rhombohedral Ca2TeS (R3m, #160), temperature: 300, grain: 20, mass of: S, mass: 79.0 / Boltzmann equation in r2SCAN+rVV10, with S's mass set to 79 / relative coherence contribution to the lattice thermal conductivity at room temperature (BTE, r2SCAN, one element's mass changed) 2.37 % / four-phonon contribution to the total scattering rate of heat-carrying phonons at room temperature with one element's mass modified (BTE, r2SCAN) 11.4 % / phonon mean free path at 50% cumulative lattice thermal conductivity at room temperature (BTE, r2SCAN, one element's mass changed) 10.4 nm / r2SCAN phonon thermal conductivity in the a direction at room temperature from Boltzmann transport theory with one element's mass artificially altered 2.85 W/mK / b-axis lattice thermal conductivity at room temperature (BTE, r2SCAN) with the atomic mass of one element changed 2.85 W/mK / κL along c at room temperature (r2SCAN BTE, mass of one atomic species changed) 1.30 W/mK
monoclinic Zn2SnGeN4 (Pc, #7), temperature: 300 / Boltzmann equation in r2SCAN / avg. lattice thermal conductivity (LTC) at room temperature with the r2SCAN meta-GGA 43.55 W/mK / minimum principal component of κph(300 K) from the BTE at the r²SCAN level 41.08 W/mK / max-to-min anisotropy ratio of the phonon thermal conductivity at room temperature from r²SCAN BTE calculations 1.16 / mean relative phonon linewidth at room temperature (BTE, r2SCAN) 0.69 % / coherence fraction κC/(κP + κC) at room temperature from r2SCAN BTE calculations 0.39 %